{"formula": "Ga3AlN4", "sg": "Cm", "case": "N vacancy, site 2a at 0.44 0 0.77", "xc": "r2SCAN with HSE06 band edges", "transition level above valence band (+3/+2) [eV]": 0.35, "transition level below conduction band (+3/+2) [eV]": 3.38, "transition level above valence band (+2/+1) [eV]": 0.42, "transition level below conduction band (+2/+1) [eV]": 3.31, "transition level above valence band (+1/0) [eV]": 3.12, "transition level below conduction band (+1/0) [eV]": 0.61}